DFT results

With HSE06 hybrid DFT, we obtain for a single oxygen vacancy co-decorated with H and F near the amorphous Al2O3/amorphous InGaZnO4 heterointerface (within non-crystalline InGaZnO4, 0.2 Å from interface no. 1) (remark: one site in one model; shallow levels aren't counted) a stable charge across the gap of amorphous InGaZnO4 of 2 e.
Calculations on an O vacancy near the interface of amorphous SiO2 on amorphous InGaZnO4 (0.8 Å into the amorphous InGaZnO4 from interface 1) with HISS (remark: one site in one model; shallow levels aren't counted; a lower structure may be missing) yield a stable charge across the gap of amorphous InGaZnO4 of 2 e.